Computed values

We ran MACE-MPA-0 (machine-learned potential) on Zn₃SeTe₂ [P-3m1] and found that its G_Hill is 24.84 GPa, its Hill Young's modulus E_H is 64.73 GPa, its elastic stiffness c11 is 84.88 GPa, its elastic stiffness c12 is 39.50 GPa, its elastic stiffness c13 is 38.07 GPa and its elastic stiffness c33 is 91.46 GPa.

When Zr8C3N5 [C2/m] (C2/m order with 29% unlike pairs) is calculated with PET-OMat-S (machine-learned potential), the ΔE_f is -1.5 eV atom⁻¹.

We ran DFT-r2SCAN on GeSiO4 [Imm2] and found that its lattice constant a is 5.414 Å, its unit-cell parameter b is 8.880 Å, its c-axis length is 9.362 Å, its ρ_calc is 2.431 g/cm³, its average nearest-neighbor distance is 1.634 Å and its shortest Ge nearest-neighbour distance is 1.716 Å.

When AlY₃O₆ [R3] is calculated with MACE-MPA-0 (machine-learned potential), the compression modulus is 151 GPa.

When nickel tungstate [P2/c] (-2% biaxial strain in the (100) plane) is calculated with DFT-PBE, the magnetic moment per atom is 0.3 μ_B/atom.

We ran LDA (VWN) on AlGa₂As₃ [P3m1] (-2.25% biaxial strain in the (0001) plane) and found that its calculated smallest direct gap is 0.697 eV.

When ordered W₀.₇₅Mo₀.₂₅ [R-3m] (+2% biaxial strain in the (0001) plane, other dimensions held) is calculated with DFT-PBE, the mean density of states in a window of roughly ±0.2 eV centred on E_F is 0.506 states/eV per atom, the avg. Fermi velocity v_F is 7.329 10⁵ m/s, the E_strain is 25.42 meV per atom and the average in-plane stress (tensile positive) is 12.32 GPa.

When ordered Sn₀.₅Si₀.₅C [P6₃mc] (-0.8% biaxial strain in the (0001) plane) is calculated with PET-OMAD-S+D3(BJ) (machine-learned potential) (remark: without LO-TO splitting), the highest phonon wavenumber at q = 0 (without LO–TO splitting) is 888 cm^-1.